{"compound": "ZrMoO4", "space_group": "P21", "method": "PET-OMAD-S (machine-learned potential)", "bulk modulus [GPa]": 196}
{"compound": "HfSi2C3", "space_group": "I-4m2", "method": "PET-OMat-S (machine-learned potential)", "bulk modulus [GPa]": 180}
{"compound": "L12 Mg3In", "space_group": "Pm-3m", "method": "SevenNet-0 (machine-learned potential)", "bulk modulus [GPa]": 38}
{"compound": "ordered Hf0.2Zr0.8N", "space_group": "C2/m", "method": "MACE-MPA-0 (machine-learned potential)", "bulk modulus [GPa]": 255}